First-principles data

According to HSE06 hybrid DFT, CaReF6 [R-3] (-2.4% uniaxial strain along [0001]) has a max. atomic spin moment ms of 2.697 μ_B and a median ħω of optical transitions of 13.59 eV.
According to r2SCAN+D3(BJ), HfZr₂VTe₈ (hafnium zirconium vanadium telluride) [P2/m, monoclinic] has a formation energy per atom of -0.87 eV atom⁻¹.
At the HSE06 hybrid DFT level, BaSn₂O₃ (barium tin oxide) [C2/c, monoclinic] shows a cell volume per atom of 21.0 Å³ per atom.
According to DFT-LDA, Al₃P₂As [P3m1, trigonal] (under 4 GPa pressure) has a cell volume per atom of 20.0 Å³ per atom.
According to r2SCAN meta-GGA, the Cu-Sn compound Cu₇Sn [Fm3̄m, cubic] has an incompressibility of 143 GPa.
According to DFT (PBEsol), the Ir-Ni compound Ir₈Ni [I4/mmm, tetragonal] has a cell volume per atom of 13.8 Å³ per atom.
According to DFT (PBEsol), InGa3N4 [Pmm2] has an incompressibility of 172 GPa.
At the HSE06 hybrid DFT level, CaZnCdSO₆ [R3, rhombohedral] (remark: doubtful: the cells may differ in a second way, such as a distortion that only some of them made, so their differences needn't come from the stated change) shows an absorption edge at α = 10 μm⁻¹ of 5.755 eV.
According to PET-MAD-S 1.6+D3(BJ) (machine-learned potential), C₆H₈N₂ [P2₁/c, monoclinic] (under 6 GPa pressure) (remark: without LO-TO splitting) has a top zone-centre optical mode of 3190 cm⁻¹.
According to CHGNet 0.3.0 (machine-learned potential), the Fe-Pd-Pt-Ni compound FePdPt₂Ni₄ [P4̄m2, tetragonal] (under 6 GPa pressure) has a cell volume per atom of 12.4 Å³ per atom.
According to DFT (PBEsol), the Co-Pd-Pt compound Co₂Pd₂Pt₃ [Imm2, orthorhombic] has a cell volume per atom of 13.8 Å³ per atom.
According to PBEsol+D3(BJ), Hg₄SSe₃ [Pmm2, orthorhombic] (remark: doubtful: it includes the strain energy of another functional's geometry) has a formation energy per atom of -0.14 eV atom⁻¹.